Simulation summary

formula  theory  remark  result
Cu2WS4 on HfNBr  r2SCAN+rVV10 with HSE06 band edges  this method failed a lab check: barrier for holes  hole barrier from HfNBr into Cu<sub>2</sub>WS<sub>4</sub> -0.621 eV
Fm-3m ScS(100) on Pnma SrRuO3(101)  r2SCAN+rVV10  -  ideal work of separation (W<sub>sep</sub>) 3.94 J m-2; minimum distance across the interface d<sub>min</sub> 1.96 Å; ΔΦ (ScS relative to SrRuO<sub>3</sub>) -1.89 eV
film of LaYO<sub>3</sub>(110) on BaMg<sub>2</sub>As<sub>2</sub>(0001)  r2SCAN+rVV10 with HSE06 band edges  -  hole barrier from LaYO<sub>3</sub> into BaMg<sub>2</sub>As<sub>2</sub> -2.57 eV; electron barrier from BaMg<sub>2</sub>As<sub>2</sub> into LaYO<sub>3</sub> 2.21 eV
F-43m CdSe(111)A on P-421m BaSe3(100)  r2SCAN+rVV10  -  ideal work of separation (W<sub>sep</sub>) 0.79 J m-2; minimum distance across the interface d<sub>min</sub> 2.47 Å; interfacial dipole shift 0.00 eV